First-principles data

compound, symmetry, system, method, remark, result
B2 GaCo, No. 221, -, PBE, -, DOS near E_F (about ±0.2 eV) 0.632 states/eV per atom; avg. Fermi velocity v_F 2.519 10⁵ m/s
Al(111), No. 225, film thickness 7.0 Å, PBEsol, doubtful, DOS near E_F (about ±0.2 eV) 0.356 states/eV per atom